[HSE06+D3(BJ)//r2SCAN+rVV10] a 2-atom Ti cluster on α-cristobalite SiO2(101) with 4.9 F per nm², unreacted with the surface (remark: the same calculation in r2SCAN+rVV10 missed its lab check; rests on an intact structure that is metastable against reacting with the surface; the flat form isn't level): energy of the heaped or upright form less the flat-lying form = 1.65 eV
[r2SCAN ΔSCF on r2SCAN+rVV10 geometries] bare a-InGaZnO4, surface Zn atom (bonded to 3 O, and to N of the adsorbate; 1.5 Å below the adsorbate-free surface's top heavy atom) beside intact adsorbed SiH3(NMe2), adsorbed at a surface density of 0.86 × 10¹⁴ per cm² (remark: its lab check passed, but had no case like this; one small patch, and a learned potential made the glass; at best metastable, as a reacted form is lower): ΔE_B(Zn 2p3/2) relative to the substrate line = 0.16 eV, initial-state component of the Zn 2p3/2 binding energy shift with respect to the substrate line = 0.18 eV, final-state (screening) contribution to the Zn 2p3/2 binding energy shift from the substrate line = -0.02 eV